DFT (PBEsol) gives the (001) surface of β-SbO2 (C2/c) (14.3 Å film) an E_surf of 1.60 J m-2.
Measurements on MgSiO3 (orthorhombic) find a bulk modulus of 107.12 GPa (single crystal, 298 K, isothermal, Hill average from single-crystal constants, Brillouin scattering). SevenNet-0 (machine-learned potential) gives monoclinic magnesium metasilicate (No. 12) a bulk modulus B of 107 GPa.